r²SCAN gives an O atom (bonded to 2 In, 1 Ga and 1 Zn; 3.10 Å from the defect) at an O vacancy (charge +2; the missing O was bonded to 1 In, 1 Ga and 1 Zn; nearest metals Zn at 2.4 Å, In at 2.5 Å, Ga at 2.7 Å, Zn at 3.0 Å and In at 3.2 Å) in InGaZnO4 (amorphous, low density, 5.53 g/cm³) (remark: such values missed their lab check; a learned potential made the glass) a quadrupole coupling C_Q of ¹⁷O of -2.89 MHz and a field-gradient asymmetry η of 0.73.